First-principles data

When NaLiSnTeO6 (#146) is calculated with PBEsol, the average electron effective mass is 0.43 m₀.

When VMn3Se6 (#148) (+0.8% (0001) biaxial strain) is calculated with r2SCAN, the mean atomic volume is 21.1 Å³ per atom.

We ran rev-vdW-DF2 on V2Sn3S6Se4 (P3m1) (+3% uniaxial strain along [11-20]) (remark: doubtful: the cells may differ in a second way, such as a distortion that only some of them made, so their differences needn't come from the stated change) and found that its near-Fermi-level density of states (DOS, window half-width ≈ 0.4 eV) is 0.425 states/eV per atom.

We ran r2SCAN on Lu4Co2NiZn (#166) (lattice parameters set to Sc4Co2NiZn values) and found that its bulk modulus B is 159 GPa.

When HfTiPt2S8 (#10) is calculated with vdW-DF-C09, the calculated minimum direct energy gap is 0.546 eV.

When Pd2Ge (#129) is calculated with LDA (remark: doubtful: it includes the strain energy of another functional's geometry), the total-energy difference E − E_P-62m is 60.75 meV atom⁻¹.

When Fe5Sn (#164) (-4.5% biaxial strain in (0001), no Poisson relaxation) is calculated with PBEsol, the calculated electronic band gap is 0.00 eV.

When Ba2CuAgSb2 (#187) is calculated with r2SCAN, the lattice parameter a is 4.745 Å, the lattice constant c is 9.433 Å, the D_calc is 6.226 g/cm³, the mean nearest-neighbor separation is 3.027 Å, the smallest first-neighbour distance of silver is 2.740 Å and the first-shell Ag bond distance (max.) is 2.740 Å.

We ran PBEsol on Ru4Ni5 (I4/mmm) (on the lattice of Ru4Ir5) and found that its net magnetic moment μ is 0.26 μB/atom.

We ran MACE-MPA-0 (machine-learned potential) on SnCd2STe2 (#12) and found that its polycrystalline shear modulus in the Voigt-Reuss-Hill approximation is 15.57 GPa, its polycrystalline Young's modulus (Hill) is 41.15 GPa, its isotropic Poisson ratio (VRH) is 0.321, its polycrystalline longitudinal sound velocity is 3.066 km s⁻¹, its polycrystalline transverse sound velocity is 1.573 km s⁻¹ and its θD^el is 173.3 K.

We ran PET-OMat-S (machine-learned potential) on Sr2AgMg (#11) and found that its frequency of the lowest Γ-point optical mode (negative values denote imaginary frequencies) is 43.10 cm⁻¹.

We ran SCAN on LaPtGaN (#129) (under uniaxial strain of +1.2% in the [100] direction) and found that its near-Fermi-level density of states (DOS, window half-width ≈ 0.2 eV) is 0.300 states/eV per atom.

We ran HSE06+D3 on AlS2 (P-1) (on the lattice of GaS2) and found that its mean nearest-neighbor separation is 2.195 Å and its mean Al-site bond distance (CN = 4) is 2.280 Å.

When Zr2NiSi (#38) is calculated with r2SCAN, the near-Fermi-level density of states (DOS, window half-width ≈ 0.4 eV) is 0.984 states/eV per atom and the total energy with respect to the Pmma-ordered phase is -77.38 meV atom⁻¹.

We ran SCAN on Cd4Te3S (Pm-3m) and found that its mean atomic volume is 26.0 Å³ per atom.

We ran MACE-MPA-0 (machine-learned potential) on Ba2NiCuAs2 (P-6m2) and found that its mean atomic volume is 24.9 Å³ per atom.